[rev-vdW-DF2] hydroxylated α-cristobalite SiO2(101) (single silanols, 4.9 OH/nm²), band of the O-H stretch of hydrogen-bonded OH bonded to Si (one mode per cell) at the reacting site before the step O-Ru(C5H5)* + H2O → O-Ru(OH)* + CpH (earlier: RuCp2 binds at O-H and loses Cp as CpH), cell covering 1.6 square nanometres: mean length of the bonds involved in the stretch = 0.990 Å